1. (111) face of bare nickel, ordered monolayer of the carboxylic acid C12H24O3 (R-COOH → RCOO* + ½ H2, R = 11-hydroxyundecyl): r2SCAN+rVV10 on rev-vdW-DF2 geometries (remark: this kind of calculation missed its lab check) packing density with the lowest energy per molecule (out of 3.85, 4.81 and 5.5) 3.85 molecules/nm²
2. bare Cu(100), ordered monolayer of the alkyne C12H5F17 (R-C≡CH → RCC* + ½ H2, R = 1H,1H,2H,2H-perfluorodecyl): BEEF-vdW on rev-vdW-DF2 geometries (remark: this kind of calculation missed its lab check) packing density with the lowest energy per molecule (out of 2.25, 2.63 and 3.16) 2.63 molecules/nm²
3. bare (010) facet of the β polymorph of Ga$_2$O$_3$, ordered monolayer of the phosphonic acid C18H39O3P (R-PO(OH)2 → RPO3H* + H*, R = octadecyl, H* on a surface anion): BEEF-vdW on rev-vdW-DF2 geometries (remark: this kind of calculation missed its lab check; at one density or more, protons moved, so the layer isn't quite the equation's product; at one density or more, includes a rearrangement of the surface) packing density with the lowest energy per molecule (out of 1.46, 2.91 and 4.37) 1.46 molecules/nm²
4. (110) face of bare molybdenum, ordered monolayer of the alcohol C4H10O (R-OH → RO* + ½ H2, R = butyl): BEEF-vdW on rev-vdW-DF2 geometries (remark: this kind of calculation missed its lab check) packing density with the lowest energy per molecule (out of 3.58, 4.09 and 4.77) 3.58 molecules/nm²
5. (0001) face of bare rhenium, ordered monolayer of the amine C8H19N (R-NH2 → RNH2*, R = octyl): rev-vdW-DF2 (remark: this kind of calculation missed its lab check) packing density with the lowest energy per molecule (out of 3.81, 4.36 and 5.08) 3.81 molecules/nm²
6. (111) face of bare gold, ordered monolayer of the amine C4H11N (R-NH2 → RNH2*, R = butyl): optB88-vdW on rev-vdW-DF2 geometries (remark: this kind of calculation missed its lab check; without the herringbone reconstruction; at one density or more, not every molecule is bonded to the surface) packing density with the lowest energy per molecule (out of 3.92, 4.58 and 5.49) 3.92 molecules/nm²
7. (111) face of bare aluminum, ordered monolayer of the sulfonic acid C4H10O3S (R-SO3H → RSO3* + ½ H2, R = butyl): optB88-vdW on rev-vdW-DF2 geometries (remark: this kind of calculation missed its lab check) packing density with the lowest energy per molecule (out of 3.63, 4.15 and 4.84) 4.15 molecules/nm²
8. adsorbate-free W$_2$N(001) (tetragonal, β-Mo$_2$N prototype), ordered monolayer of the amine C8H19N (R-NH2 → RNH2*, R = octyl): BEEF-vdW on rev-vdW-DF2 geometries (remark: this kind of calculation missed its lab check) packing density with the lowest energy per molecule (out of 3.64 and 5.46) 3.64 molecules/nm²
9. diamond(111) fully terminated by H, one H per top-layer C atom, ordered monolayer of the alkyne C10H18 (C-H* + R-C≡CH → C-CH=CHR*, R = octyl): BEEF-vdW on rev-vdW-DF2 geometries (remark: this kind of calculation missed its lab check) packing density with the lowest energy per molecule (out of 3.65, 4.56 and 5.21) 3.65 molecules/nm²
10. clean monoclinic ZrO$_2$($\bar{1}$11), ordered monolayer of the amine C6H7N (R-NH2 → RNH2*, R = phenyl): rev-vdW-DF2 (remark: this kind of calculation missed its lab check) packing density with the lowest energy per molecule (out of 2.25 and 4.51) 2.25 molecules/nm²
11. (0001) face of bare titanium, ordered monolayer of the amine C10H6F17N (R-NH2 → RNH2*, R = 1H,1H,2H,2H-perfluorodecyl): BEEF-vdW on rev-vdW-DF2 geometries (remark: this kind of calculation missed its lab check; r2SCAN+rVV10's magnetism here may be an artefact; at one density or more, without spin, though the layer may be magnetic) packing density with the lowest energy per molecule (out of 2.25, 2.69 and 3.37) 3.37 molecules/nm²
12. (111) face of bare platinum, ordered monolayer of the carboxylic acid C7H6O2 (R-COOH → RCOO* + ½ H2, R = phenyl): r2SCAN+rVV10 on rev-vdW-DF2 geometries (remark: this kind of calculation missed its lab check) packing density with the lowest energy per molecule (out of 3.75, 4.28 and 5) 5.00 molecules/nm²
13. (0001) face of bare cobalt, ordered monolayer of the carboxylic acid C12H22O2 (R-COOH → RCOO* + ½ H2, R = undec-10-enyl): r2SCAN+rVV10 on rev-vdW-DF2 geometries (remark: this kind of calculation missed its lab check) packing density with the lowest energy per molecule (out of 3.81, 4.76 and 5.44) 4.76 molecules/nm²
14. bare NiAl(110), ordered monolayer of the alcohol C8H18O (R-OH → RO* + ½ H2, R = octyl): BEEF-vdW on rev-vdW-DF2 geometries (remark: this kind of calculation missed its lab check) packing density with the lowest energy per molecule (out of 3.46 and 4.33) 4.33 molecules/nm²
15. bare (100) surface of TiC, ordered monolayer of the thiol C8H18S (R-SH → RS* + ½ H2, R = octyl): optB88-vdW on rev-vdW-DF2 geometries (remark: this kind of calculation missed its lab check) packing density with the lowest energy per molecule (out of 3.57, 4.29 and 5.36) 3.57 molecules/nm²